{"formula": "amorphous Al2O3 surface bearing 7.2 OH groups per nm²", "case": "reaction O-H* + Ru(tmm)(CO)3 → O-Ru(CO)3(tmm·H)* (Ru(tmm)(CO)3 = tricarbonyl(trimethylenemethane)ruthenium) at a full inhibitor layer of acetylacetone (enol) (bound by Hacac + OH* → C5H7O2* + H2O; 3.6 per nm²), surface cell area 1.11 nm², p = 10 Pa", "xc": "transition-state theory on rev-vdW-DF2//r2SCAN+rVV10", "remark": "not checked against measurements; a higher saddle may lie on the way; a surface atom is drawn up, over an unknown barrier; an unconfirmed saddle; one patch of a glass that a learned potential made; the product can fall back, so it assumes a further step that takes 1 s; the slab has a lower form; with estimated vibrations", "base-10 logarithm of the per-site net rate in s⁻¹ at 150 °C, assuming no competing reactions": -35.3, "base-10 logarithm of the per-site net rate in s⁻¹ at 250 °C, assuming no competing reactions": -31.2, "base-10 logarithm of the per-site net rate in s⁻¹ at 350 °C, assuming no competing reactions": -28.5}
{"formula": "amorphous Si3N4 with 4.3 NH2 and 4.3 NH per nm²", "case": "reaction Mo(CO)6 → MoC6O6(NH2)* (in which the surface's Si-N bond parts, with what it took from the surface in brackets) at a full inhibitor layer of 1,2,4-triazole (bound by triazole + NH2* → C2H2N3* + NH3; 3.4 per nm²), less one molecule per cell,, 1.16 nm² cell, gas at 10 Pa", "xc": "transition-state theory on optB88-vdW//r2SCAN+rVV10", "remark": "not checked against measurements; its edge-sharing tetrahedra may be unusually reactive; one patch of a glass that a learned potential made; the slab has a lower form; with estimated vibrations", "base-10 logarithm of the per-site net rate in s⁻¹ at 150 °C, assuming no competing reactions": -16.1, "base-10 logarithm of the per-site net rate in s⁻¹ at 250 °C, assuming no competing reactions": -13.1, "base-10 logarithm of the per-site net rate in s⁻¹ at 350 °C, assuming no competing reactions": -11.1}
{"formula": "amorphous SiO2 surface bearing 4.1 OH groups per nm²", "case": "reaction O-H* + Ru(cymene)(chd) → O-Ru(chd)(cymene·H)* (Ru(cymene)(chd) = (1,3-cyclohexadiene)(p-cymene)ruthenium) at a full inhibitor layer of (dimethylamino)trimethylsilane (bound by SiMe3(NMe2) + H* → SiC3H9* + C2H7N; 2.8 per nm²), less one molecule per cell,, surface cell area 1.45 nm², p = 10 Pa", "xc": "transition-state theory on optB88-vdW//r2SCAN+rVV10", "remark": "not checked against measurements; one patch of a glass that a learned potential made; the product can fall back, so it assumes a further step that takes 1 s; the slab has a lower form; with estimated vibrations", "base-10 logarithm of the per-site net rate in s⁻¹ at 150 °C, assuming no competing reactions": -18.1, "base-10 logarithm of the per-site net rate in s⁻¹ at 250 °C, assuming no competing reactions": -17.8, "base-10 logarithm of the per-site net rate in s⁻¹ at 350 °C, assuming no competing reactions": -17.5}
{"formula": "amorphous Ta2O5 surface bearing 4.7 OH groups per nm²", "case": "reaction HfCp2Cl2 → HfC10H10Cl* + Cl* (HfCp2Cl2 = dichlorobis(cyclopentadienyl)hafnium), surface cell area 1.27 nm², p = 10 Pa", "xc": "transition-state theory on ωB97M-V//r2SCAN+rVV10", "remark": "r2SCAN+rVV10 missed its lab check on sticking probabilities; one patch of a glass that a learned potential made; other bonds change too; the product can fall back, so it assumes a further step that takes 1 s; the slab has a lower form; with estimated vibrations", "base-10 logarithm of the per-site net rate in s⁻¹ at 150 °C, assuming no competing reactions": 2.3, "base-10 logarithm of the per-site net rate in s⁻¹ at 250 °C, assuming no competing reactions": 1.6, "base-10 logarithm of the per-site net rate in s⁻¹ at 350 °C, assuming no competing reactions": -0.7, "base-10 logarithm of the per-site net rate in s⁻¹ at 450 °C, assuming no competing reactions": -2.6}
{"formula": "bare W(110) surface", "case": "reaction Hf(NMe2)4 → C8H23HfN4* + H* (by C-H scission; Hf(NMe2)4 = tetrakis(dimethylamido)hafnium) at a full inhibitor layer of iodoethane (bound by EtI → C2H4* + I* + ½ H2; 2.7 per nm²), surface cell area 1.48 nm², p = 10 Pa", "xc": "transition-state theory on optB88-vdW//r2SCAN+rVV10", "remark": "not checked against measurements; assumes that the H is carried off; the inhibitors move aside, over an unknown barrier; with estimated vibrations", "base-10 logarithm of the per-site net rate in s⁻¹ at 150 °C, assuming no competing reactions": -8.2, "base-10 logarithm of the per-site net rate in s⁻¹ at 250 °C, assuming no competing reactions": -7.9, "base-10 logarithm of the per-site net rate in s⁻¹ at 350 °C, assuming no competing reactions": -7.7}
{"formula": "H/Si(100)-(2×1) at one H per dimer atom", "case": "reaction Mo(C6H6)2 → Mo(C6H6)* + C6H6, surface cell area 1.18 nm², p = 10 Pa", "xc": "transition-state theory on optB88-vdW//r2SCAN+rVV10", "remark": "r2SCAN+rVV10 missed its lab check on sticking probabilities; a lower path may exist; a structure isn't fully relaxed; other bonds change too; the saddle covers only part of the step", "base-10 logarithm of the per-site net rate in s⁻¹ at 150 °C, assuming no competing reactions": -9.5, "base-10 logarithm of the per-site net rate in s⁻¹ at 250 °C, assuming no competing reactions": -7.5, "base-10 logarithm of the per-site net rate in s⁻¹ at 350 °C, assuming no competing reactions": -6.2, "base-10 logarithm of the per-site net rate in s⁻¹ at 450 °C, assuming no competing reactions": -5.2}
{"formula": "bare TiN(100) slab", "case": "reaction Mo(cht)(CO)3 → C10H7MoO3* + H* (by C-H scission, on the surface's metal atoms; Mo(cht)(CO)3 = tricarbonyl(cycloheptatriene)molybdenum) at a full inhibitor layer of butylphosphonic acid (bound by BuPO3H2 → PC4H10O3* + ½ H2; 5.6 per nm²), surface cell area 1.78 nm², p = 10 Pa", "xc": "transition-state theory on rev-vdW-DF2//r2SCAN+rVV10", "remark": "not checked against measurements; a surface atom is drawn up, over an unknown barrier; from a constrained structure, not a true saddle; its electronic state is in doubt; the final products' energy is unknown; with estimated vibrations", "base-10 logarithm of the per-site net rate in s⁻¹ at 150 °C, assuming no competing reactions": -118.6, "base-10 logarithm of the per-site net rate in s⁻¹ at 250 °C, assuming no competing reactions": -96.6, "base-10 logarithm of the per-site net rate in s⁻¹ at 350 °C, assuming no competing reactions": -81.6}
{"formula": "amorphous HfO2 surface bearing 6.7 OH groups per nm²", "case": "reaction O-H* + HfCp(NMe2)3 → O-Hf(C5H5)(NMe2)2* + HNMe2 (HfCp(NMe2)3 = (cyclopentadienyl)tris(dimethylamido)hafnium) at a full inhibitor layer of isopropanol (bound by iPrOH + OH* → C3H7O* + H2O; 5.0 per nm²), surface cell area 1.19 nm², p = 10 Pa", "xc": "transition-state theory on rev-vdW-DF2//r2SCAN+rVV10", "remark": "not checked against measurements; a surface atom is drawn up, over an unknown barrier; from a constrained structure, not a true saddle; one patch of a glass that a learned potential made; the final products' energy is unknown; with estimated vibrations", "base-10 logarithm of the per-site net rate in s⁻¹ at 150 °C, assuming no competing reactions": -77.1, "base-10 logarithm of the per-site net rate in s⁻¹ at 250 °C, assuming no competing reactions": -63.7, "base-10 logarithm of the per-site net rate in s⁻¹ at 350 °C, assuming no competing reactions": -54.7}
{"formula": "bare Ru(0001) surface", "case": "reaction [C4H8O3P]H* + RuO4 → [C4H8O3P]ORuO2(OH)* at a full inhibitor layer of butylphosphonic acid (bound by BuPO3H2 → PC4H10O3* + ½ H2; 5.7 per nm²), surface cell area 1.57 nm², p = 10 Pa", "xc": "transition-state theory on r2SCAN+rVV10", "remark": "not checked against measurements; each molecule is taken to wait as the bound ion; the adsorbed precursor is ionized, so this holds only at about one per cell; the reference layer relaxed to a lower form; with estimated vibrations", "base-10 logarithm of the per-site net rate in s⁻¹ at 150 °C, assuming no competing reactions": -4.2, "base-10 logarithm of the per-site net rate in s⁻¹ at 250 °C, assuming no competing reactions": -2.5, "base-10 logarithm of the per-site net rate in s⁻¹ at 350 °C, assuming no competing reactions": -2.0}
{"formula": "bare Mo(110)", "case": "reaction HfCp2Cl2 → Hf(C5H5)2Cl* + Cl* (HfCp2Cl2 = dichlorobis(cyclopentadienyl)hafnium), 1.12 nm² cell, gas at 10 Pa", "xc": "transition-state theory on r2SCAN+rVV10", "remark": "this method missed its lab check on sticking probabilities; an upper limit; no saddle was found; with estimated vibrations", "base-10 logarithm of the per-site net rate in s⁻¹ at 150 °C, assuming no competing reactions": 4.1, "base-10 logarithm of the per-site net rate in s⁻¹ at 250 °C, assuming no competing reactions": 4.1, "base-10 logarithm of the per-site net rate in s⁻¹ at 350 °C, assuming no competing reactions": 4.0, "base-10 logarithm of the per-site net rate in s⁻¹ at 450 °C, assuming no competing reactions": 3.7}
{"formula": "AlN(0001) fully covered by NH2 and NH3 in a 3:1 ratio, one per top Al site", "case": "reaction N-H* + Mo(NtBu)2(NMe2)2 → N-Mo(NtBu)(NHtBu)(NMe2)2* (Mo(NtBu)2(NMe2)2 = bis(tert-butylimido)bis(dimethylamido)molybdenum), surface cell area 1.00 nm², p = 10 Pa", "xc": "transition-state theory on r2SCAN+rVV10", "remark": "this method missed its lab check on sticking probabilities; a lower path may exist; crowded by its periodic images; the polar slab has an unscreened field; the product can fall back, so it assumes a further step that takes 1 s; the saddle may be that of another motion; with estimated vibrations", "base-10 logarithm of the per-site net rate in s⁻¹ at 150 °C, assuming no competing reactions": -26.9, "base-10 logarithm of the per-site net rate in s⁻¹ at 250 °C, assuming no competing reactions": -25.4, "base-10 logarithm of the per-site net rate in s⁻¹ at 350 °C, assuming no competing reactions": -24.4, "base-10 logarithm of the per-site net rate in s⁻¹ at 450 °C, assuming no competing reactions": -23.7}
{"formula": "amorphous TiO2 surface bearing 4.1 OH groups per nm²", "case": "reaction O-H* + Ti(NMe2)4 → O-Ti(NMe2)3* + HNMe2 (Ti(NMe2)4 = tetrakis(dimethylamido)titanium) at a full inhibitor layer of aniline (bound by aniline + OH* → C6H6N* + H2O; 2.7 per nm²), less one molecule per cell,, surface cell area 1.46 nm², p = 10 Pa", "xc": "transition-state theory on rev-vdW-DF2//r2SCAN+rVV10", "remark": "not checked against measurements; one patch of a glass that a learned potential made; with estimated vibrations", "base-10 logarithm of the per-site net rate in s⁻¹ at 150 °C, assuming no competing reactions": 1.5, "base-10 logarithm of the per-site net rate in s⁻¹ at 250 °C, assuming no competing reactions": 0.4, "base-10 logarithm of the per-site net rate in s⁻¹ at 350 °C, assuming no competing reactions": -0.4}